Computed values

MgZnGe2O6 (space group R3), neutral Mg vacancy, 40-atom cell by SCAN => net spin moment of the cell 2 μB, largest spin moment on one atom 0.172 μB
ordered HfMo₀.₅W₀.₅O₅ (space group Pm, monoclinic) by PBEsol => formation energy -2.45 eV per atom
ordered Sn₀.₂₅Si₀.₇₅ (space group P3̄m1, trigonal), germanium dopant on a silicon site (next to 4 Si), 1 out of 24 by PBEsol => substitution energy -0.06 eV
α-quartz SiO2 (space group P3221), B substituting for Si, 1 in 9 by r2SCAN => net spin moment of the cell 1 μB, largest spin moment on one atom 0.225 μB
ordered Sn₀.₅Ge₀.₅Se₀.₅Te₀.₅ (space group R3m, rhombohedral), iodine dopant on a tellurium site, 1 out of 7 by PBEsol => lattice constant a 4.227 Å, lattice constant c 20.50 Å, mean distance from the doped site to its 3 nearest neighbours 3.105 Å, change in volume per atom 0.855 %
hexagonal La2O3 (space group P-3m1), (0001) surface, 12.1 Å film by PBEsol => surface energy 0.77 J/m²
MnW (space group Cmmm, orthorhombic), (0 1 0) surface plane, d_slab = 10.7 Å by PBEsol => mean distance to the nearest neighbour 2.543 Å, distance between the film's outermost nuclei 8.570 Å, shortest distance between two atoms 2.529 Å
Y₄Mg₂GeSb₃ (space group Amm2, orthorhombic) by PET-MAD-S 1.6 (machine-learned potential) => formation energy -0.92 eV per atom
Na2Au (space group I4/mcm), neutral C interstitial, 24-atom cell, Na-rich by PBEsol (remark: doubtful) => formation energy 3.43 eV
ordered Ga₀.₄Al₀.₆As (space group Cm, monoclinic), tin dopant on a gallium site (site 1 of 2), 1 out of 6 by r2SCAN => theoretical widest gap near the Fermi level 1.101 eV, theoretical gap between filled and empty levels 0.000 eV
Cu₃AuOS (space group R3m, rhombohedral), (112̄0) surface plane, d_slab = 13.1 Å by HSE06 => ionization potential 5.95 eV
ZrTiN2 (space group C2/m), (010) surface, 4.7 Å film by PBEsol => density of states within about 0.2 eV of the Fermi level 0.516 states/eV per atom